formula	space group	case	method	remark	ΔHf [eV per atom]
VxSn1−xO2 (x = 0.75)	Pmma	random alloy	r2SCAN+U	The cell didn't keep the structure that is given, since the atoms of one kind of site moved 0.18 Å together, so its values are those of a distorted form	-2.31